## a-InGaO (In:Ga = 1:5), Ga atom (bonded to 4 O; 3.65 Å from the defect) at interstitial H (charge +1; as a hydroxyl; nearest metals Ga at 2.4 Å, Ga at 2.5 Å, Ga at 2.6 Å, Ga at 3.0 Å and Ga at 3.4 Å)
HSE06 on r2SCAN geometries results
remark: such values missed their lab check; a learned potential made the glass; the sign means little, as η is near 1
⁷¹Ga quadrupole coupling C_Q (eQV_zz/h): -11.1 MHz

## amorphous Ga-Zn oxide (Ga:Zn = 5:1), Ga atom (bonded to 4 O; 2.71 Å from the defect) at an O vacancy (charge +2; the missing O was bonded to 3 Ga; nearest metals Ga at 1.7 Å, Ga at 2.4 Å, Ga at 2.7 Å, Ga at 2.9 Å and Ga at 3.2 Å)
HSE06 on r2SCAN geometries results
remark: such values missed their lab check; a learned potential made the glass
⁷¹Ga quadrupole coupling C_Q (eQV_zz/h): 19.3 MHz